Formula	Case	Theory	Remark	Result
monoclinic HfO₂(1̄11) hydroxylated to 2.3 bridged and 2.3 terminal OH groups/nm²	surface O atom (bonded to 3 Hf, and to Mg of the adsorbate; 1.2 Å below the adsorbate-free surface's top heavy atom) beside intact adsorbed MgCp2, 0.76 nm⁻² coverage	r2SCAN ΔSCF on r2SCAN+rVV10 geometries	its lab check passed, but had no case like this; partly dissociated, with a bond stretched by over 18%	O 1s core ionization energy (relative to the vacuum level of the surface with no adsorbate, calibrated using one experimental peak) 534.97 eV; O 1s CLS relative to the substrate component -0.23 eV; initial-state part of BE(O 1s) − BE(substrate O 1s) -0.26 eV; core-hole screening contribution to the O 1s BE shift relative to the substrate signal 0.03 eV
W (wolfram)	Ru–vacancy pair, in the lowest-lying minimum on its diffusion path	RPBE	the same calculation in PBEsol missed its lab check	defect relaxation volume -7.5 Å^3
gaseous Mo(C4H6)(CO)2⁺	doublet, cation of: (butadiene)dicarbonylmolybdenum	r2SCAN-D4//ωB97X-D3(BJ)	a ground state's spin is unsure	Eel(quartet) − Eel(doublet) 0.29 eV
reactant complex of the gas-phase reaction HfCl4 + cyclo[NHSiH2NHSiH2] → Hf(cyclo[NSiH2NHSiH2])Cl3 + HCl	singlet; second reactant: a molecular model of a silazane ring of two Si; surface modeled: silicon nitride	PW6B95-D3(BJ)//ωB97X-D3(BJ)	not checked against measurements; a structure keeps a stray imaginary mode	enthalpy change from the free reactants at 298 K -87.3 kJ/mol